DFT results

At the r2SCAN on r2SCAN+rVV10 geometries level, the reaction La-O + NH3 → La-NH2 + H-O of one molecule with one La-O bond in La2Hf2O7 in non-crystalline form (for cleavage of one typical La–O bond of length 2.55 Å, La center bound to 8 O, departing O bound to 1 Hf and 3 La, angles at O of 101°, 111° and 115° to the bond) (remark: not checked against measurements; a learned potential made the glass; other bonds change too; the search is unsure in glasses with a metal; includes a lasting rearrangement of the glass) shows an energy of the unreacted molecule adjacent to the bond vs. the isolated molecule and guest-free glass of 1.85 eV.
According to rev-vdW-DF2 on r2SCAN+rVV10 geometries, the reaction Si-OH + CH3OH → Si-OCH3 + H2O of one molecule with one Si-OH bond in SiO2 glass with six Si atoms per OH group (represented by Si36O75H6) (attack at Si in 4-fold O coordination, leaving O attached to 1 H and 1 Si with a bond angle of 121°, at one 1.61 Å bond selected for a low-energy TS) (remark: not checked against measurements; the glass is a bond-switching model; includes a lasting rearrangement of the glass) has an energy of the unreacted molecule adjacent to the bond vs. the isolated molecule and guest-free glass of -0.49 eV.
At the r2SCAN on r2SCAN+rVV10 geometries level, the reaction Y-O + NH3 → Y-NH2 + H-O of one molecule with one Y-O bond in Y2O3 in non-crystalline form (one bond selected for low ETS, r = 2.19 Å, CN(attacked Y) = 6 O, CN(leaving O) = 3 Y, θ(Y–O–Y) = 113° and 124° relative to the bond) (remark: not checked against measurements; a learned potential made the glass; other bonds change too; the search is unsure in glasses with a metal; includes a lasting rearrangement of the glass) shows an energy of the unreacted molecule adjacent to the bond vs. the isolated molecule and guest-free glass of -0.08 eV.
According to rev-vdW-DF2 on r2SCAN+rVV10 geometries, the reaction Ga-O + CH3OH → Ga-OCH3 + H-O of one molecule with one Ga-O bond in InGaZnO4 in non-crystalline form (for cleavage of one 1.84 Å bond chosen for its low final-state energy, with attack on Ga bound to 4 O and the leaving O bridging 2 Ga and 1 Zn at 111° and 123° to the cleaved bond) (remark: not checked against measurements; a learned potential made the glass; other bonds change too; the search is unsure in glasses with a metal) has an energy of the unreacted molecule adjacent to the bond vs. the isolated molecule and guest-free glass of 0.78 eV.
At the PBE0-D3(BJ) on r2SCAN+rVV10 geometries level, the reaction Si-N + H2 → Si-H + H-N of one molecule with one Si-N bond in Hf2Si2O5N2 in non-crystalline form (at one 1.78 Å Si–N bond selected for a low-energy product, attacked Si coordinated by 3 O and 1 N, leaving N by 3 Si at 116° and 120° to that bond) (remark: not checked against measurements; a learned potential made the glass; the search is unsure in glasses with a metal) shows an energy of the unreacted molecule adjacent to the bond vs. the isolated molecule and guest-free glass of 0.26 eV.
At the PBE0-D3(BJ) on r2SCAN+rVV10 geometries level, the reaction P-O + CH3OH → P-OCH3 + H-O of one molecule with one P-O bond in Si28B6P4O75 model of BPSG with three B and two P for every 14 Si (one typical scissile bond of 1.57 Å, first coordination shell of the attacked P: 4 O, of the leaving O: 1 P and 1 Si subtending 163°) (remark: not checked against measurements; the glass is a bond-switching model) shows an energy of the unreacted molecule adjacent to the bond vs. the isolated molecule and guest-free glass of -0.56 eV.
At the PBE0-D3(BJ) on r2SCAN+rVV10 geometries level, the reaction As-Se + HCl → As-Cl + H-Se of one molecule with one As-Se bond in As2Se3 in non-crystalline form (at one 2.4 Å bond picked as typical, with the attacked As bonded to 3 Se, and the leaving Se to 1 Se and 1 As at an angle of 97° to the bond) (remark: not checked against measurements; a learned potential made the glass; includes a lasting rearrangement of the glass) shows an energy of the unreacted molecule adjacent to the bond vs. the isolated molecule and guest-free glass of -0.49 eV.
According to PBE0-D3(BJ) on r2SCAN+rVV10 geometries, the reaction Sn-O + H2O → Sn-OH + H-O of one molecule with one Sn-O bond in SnO2 in non-crystalline form (single typical site: bond length 2.05 Å, Sn under attack with 6 O neighbors, departing O with 3 Sn neighbors and angles to the bond of 102° and 130°) (remark: not checked against measurements; a learned potential made the glass; other bonds change too; the search is unsure in glasses with a metal; includes a lasting rearrangement of the glass) has an energy of the unreacted molecule adjacent to the bond vs. the isolated molecule and guest-free glass of 1.19 eV.
At the PBE0-D3(BJ) on r2SCAN+rVV10 geometries level, the reaction Hf-O + NH3 → Hf-NH2 + H-O of one molecule with one Hf-O bond in HfAl2O5 in non-crystalline form (for a single typical 2 Å bond, target Hf 7-fold coordinated by O, leaving O attached to 1 Al and 2 Hf at 103° and 121° to the bond) (remark: not checked against measurements; a learned potential made the glass; the search is unsure in glasses with a metal) shows an energy of the unreacted molecule adjacent to the bond vs. the isolated molecule and guest-free glass of 0.60 eV.
At the PBE0-D3(BJ) on r2SCAN+rVV10 geometries level, the reaction La-O + CH3OH → La-OCH3 + H-O of one molecule with one La-O bond in LaAlO3 in non-crystalline form (for cleavage of one typical La–O bond of length 2.68 Å, La center bound to 6 O, departing O bound to 1 Al and 3 La, angles at O of 92°, 100° and 141° to the bond) (remark: not checked against measurements; a learned potential made the glass; other bonds change too; the search is unsure in glasses with a metal) shows an energy of the unreacted molecule adjacent to the bond vs. the isolated molecule and guest-free glass of 1.81 eV.
According to r2SCAN on r2SCAN+rVV10 geometries, the reaction Si-O + H2S → Si-SH + H-O of one molecule with one Si-O bond in organosilicate glass (SiCOH) with one methyl group to each Si (modelled as Si22C22O33H66) (at one 1.64 Å bond picked for a low transition state, with the attacked Si bonded to 3 O and 1 C, and the leaving O to 2 Si at an angle of 127° to the bond) (remark: not checked against measurements; the glass is a bond-switching model) has an energy of the unreacted molecule adjacent to the bond vs. the isolated molecule and guest-free glass of -0.18 eV.
According to PBE0-D3(BJ) on r2SCAN+rVV10 geometries, the reaction Si-O + H2 → Si-H + H-O of one molecule with one Si-O bond in non-crystalline SiOₓ of composition x = 1.5 (Si44O66 cell) (single typical site: bond length 1.6 Å, Si under attack with 4 O neighbors, departing O with 2 Si neighbors and a bond angle of 156°) (remark: not checked against measurements; the glass is a bond-switching model) has an energy of the unreacted molecule adjacent to the bond vs. the isolated molecule and guest-free glass of 0.18 eV.
According to PBE0-D3(BJ) on r2SCAN+rVV10 geometries, the reaction S-S + NH3 → S-NH2 + H-S of one molecule with one S-S bond in GeS2 in non-crystalline form (at one typical 2.06 Å bond, attacked S bonded to 1 S and 1 Ge, leaving S bonded to 1 S and 1 Ge at 94° to the bond) (remark: not checked against measurements; a learned potential made the glass; other bonds change too; includes a lasting rearrangement of the glass) has an energy of the unreacted molecule adjacent to the bond vs. the isolated molecule and guest-free glass of -0.23 eV.